At the HSEsol level, an ultrathin sheet of FeNb₂S₆ shows a largest local spin magnetic moment μ_spin of 2.600 μB.

At the HSE06 level, a (010) film of TiVO4 (about 8 Å thick ({100} on the underlying tetragonal axes), with S for the outermost O) shows a largest local spin magnetic moment μ_spin of 0.839 μB.

According to HSE06, a neutral nitrogen interstitial (Nᵢ) in MnPdNi₄ (#216) (24-atom supercell) has a largest local spin magnetic moment μ_spin of 4.218 μB.

At the HSE06 level, Cs₂K₂NiO₄ (#8) shows a largest local spin magnetic moment μ_spin of 1.013 μB and a mixing energy relative to Cs₄NiO₄ and K₄NiO₄ in the C2/m structure of 23.99 meV atom⁻¹.

At the r²SCAN level, a neutral hydrogen vacancy (V_{H}) (14-fold site) in EuMg₂H₆ (#123) (36-atom supercell) shows a largest local spin magnetic moment μ_spin of 6.796 μB.

At the HSE06 level, a (11-20) surface slab of CsReCl₆ (thickness: approx. 14 Å, indexing: ordered cell, substitution: Br for outermost Cl) shows a largest local spin magnetic moment μ_spin of 1.372 μB.

According to rVV10, CrSeBr (#156) has a largest local spin magnetic moment μ_spin of 2.967 μB.

At the r2SCAN+D3(BJ) level, a neutral titanium vacancy (V_{Ti}) (site 2 of 2) in HfTi₂SiO₈ (#44) (48-atom supercell) (remark: doubtful: the cell's symmetry or starting geometry may have kept it from a lower structure) shows a largest local spin magnetic moment μ_spin of 0.568 μB.

According to HISS, a (001) film of FeCoNi (about 11 Å thick (on the ordered crystal's own axes), with Mn for the outermost Fe) has a largest local spin magnetic moment μ_spin of 4.281 μB.

According to PBEsol+SOC, a (001) slab of NiAu₈ (#139) (t_film = 4.0 Å) has a largest local spin magnetic moment μ_spin of 0.448 μB and a max. abs. orbital moment on a single atom of 0.083 μB.

According to HLE16, a lutetium-on-platinum substitution (Lu_{Pt}) in half-Heusler TiPtGe (x_Lu = 12.5%) (remark: doubtful: the cells may differ in a second way, such as a distortion that only some of them made, so their differences needn't come from the stated change) has a largest local spin magnetic moment μ_spin of 1.603 μB.

At the r²SCAN level, a nitrogen-on-oxygen substitution (N_{O}) (6-fold site) in Rb₂LaNb₂O₇Cl (#123) (x_N = 14.3%) (remark: doubtful: differences from other cells or methods may come from unequal k-meshes, smearings or other settings) shows a largest local spin magnetic moment μ_spin of 0.817 μB.

At the v2-sregTM level, a (10-10) slab of CsVMo₂O₈ (#164) (t_film = 9.8 Å) shows a largest local spin magnetic moment μ_spin of 0.890 μB.

At the r2SCAN+SOC level, the (110) surface of K2MnH6 (Fm-3m) (5.7 Å film) shows a largest local spin magnetic moment μ_spin of 3.137 μB and a max. abs. orbital moment on a single atom of 0.003 μB.

According to PBEsol, the (11-20) surface of CsInVCl6 (P312) (13.0 Å film) (remark: not the ground state) has a largest local spin magnetic moment μ_spin of 2.388 μB.

According to optB88-vdW, the (010) surface of Mn2ZrWO8 (Cmmm) (10.5 Å film) (remark: not the ground state) has a largest local spin magnetic moment μ_spin of 3.611 μB.

According to LDA+U, KFeMo₂O₈ (#164) has a largest local spin magnetic moment μ_spin of 4.177 μB.

At the PBEsol+U level, Fe₂Nb₂O₇ (#12) shows a largest local spin magnetic moment μ_spin of 3.771 μB.

At the optPBE-vdW level, a (010) slab of PbCuF₄ (#12) (t_film = 11.5 Å) shows a largest local spin magnetic moment μ_spin of 0.680 μB.

According to r2SCAN+rVV10, CrSCl (#59) has a largest local spin magnetic moment μ_spin of 2.885 μB.

According to LDA, an arsenic-on-lithium substitution (As_{Li}) in trigonal LiNbO₃ (1 of 8 replaced) has a largest local spin magnetic moment μ_spin of 0.007 μB.

According to HSE06, a (100) slab of MnGe₄Se₅ (#79) (t_film = 8.7 Å) has a largest local spin magnetic moment μ_spin of 4.489 μB.

At the HSE06 level, NdBiSbO₄I (#139) shows a largest local spin magnetic moment μ_spin of 2.829 μB.

According to r2SCAN+SOC, a (010) slab of ZrVS₄ (#7) (t_film = 6.0 Å) has a largest local spin magnetic moment μ_spin of 1.211 μB and a max. abs. orbital moment on a single atom of 0.019 μB.